{"compound": "SnGeTe2", "space_group": "R3m", "system": "temperature: 600, bands: hse06, carriers: holes, doping: 19", "method": "r2SCAN's bands fitted to HSE06's (with spin-orbit coupling)", "band gap used in the calculation (HSE06 with spin-orbit coupling) [eV]": 0.40}
{"compound": "2H-MoSeS", "space_group": "P63mc", "system": "temperature: 300, bands: hse06, carriers: holes, doping: 19", "method": "r2SCAN's bands fitted to HSE06's (with spin-orbit coupling)", "band gap used in the calculation (HSE06 with spin-orbit coupling) [eV]": 1.29}